Computed values

crystal  space group  system  functional  absolute Seebeck coefficient S(T = 600 K) at doping level N = 1e+18 cm⁻³ [μV K⁻¹]  absolute Seebeck coefficient S(T = 600 K) at doping level N = 1e+19 cm⁻³ [μV K⁻¹]  absolute Seebeck coefficient S(T = 600 K) at doping level N = 1e+20 cm⁻³ [μV K⁻¹]  absolute Seebeck coefficient S(T = 600 K) at doping level N = 1e+21 cm⁻³ [μV K⁻¹]
RbAu3Se2  P-3m1  holes  r²SCAN + spin-orbit coupling  555  360  186  66